{"compound": "*Rh(CH2CHCH2)3 + *O → *Rh(CH2CHCH2)2 + *CH2CH(CH2)O on Rh(100)", "method": "harmonic transition-state theory on RPBE//rev-vdW-DF2", "remark": "the barrier may be far too high, as the path may not begin at the reactant's lowest pose; the path may not begin at the reactant's pose; DFT didn't follow the whole path", "log₁₀(k_−1/s⁻¹), reverse step, per site with θ = 1 for each reacting adsorbate, T = 300 °C": 1.4}
{"compound": "tetragonal Zr2Si", "space_group": "I4/mcm", "system": "zirconium–silicon divacancy", "method": "r²SCAN", "remark": "not checked against measurements; its lowest form is 2 × Si vacancy plus Si on Zr's site; a lower path may exist; uses lower magnetic states in which it wasn't relaxed", "saddle-point volume minus initial-state volume for a basal-plane jump [Å3]": 7.1, "ν* (Vineyard), ⊥ c [THz]": 5.7}
{"compound": "ZnO(0001) (wurtzite, hydroxylated, 5.6 bridging OH/nm²)", "system": "surface O atom (bonded to H and Zn; accepting an H bond from N; 0.7 Å above the adsorbate-free surface's top heavy atom) beside the adsorbed product of the step OH* + N2H4 → NHNH2* + H2O, coverage 0.92 per nm²", "method": "HSE06 ΔSCF on r2SCAN+rVV10 geometries", "remark": "the slab has an unscreened polarization field; the slab's own field lowers the top's lines by roughly 0.2 eV against the substrate's; the product may have lower forms", "binding energy Eb of the oxygen 1s level with respect to the vacuum level of the surface without adsorbates (calibrated to one measured line) [eV]": 533.79, "O 1s CLS relative to the substrate component [eV]": 0.67}
{"compound": "orthorhombic NiAl3", "space_group": "Pnma", "system": "(Va_Ni + C_i) complex", "method": "LAK + defect scattering theory", "remark": "not checked against measurements; a host atom left its site as it relaxed; another form has nearly the same energy", "direction-averaged residual resistivity per atomic percent in the dilute limit [μΩ cm per at.%]": 48.9}